First-principles data

formula	space group	theory	energy of mixing from SrZnO2 and SrHgO2 in the R-3m structure [meV/atom]
ordered SrZn₀.₂₅Hg₀.₇₅O₂	R-3m	DFT-HSE06	5.926
ordered SrZn₀.₇₅Hg₀.₂₅O₂	R-3m	DFT-HSE06	6.332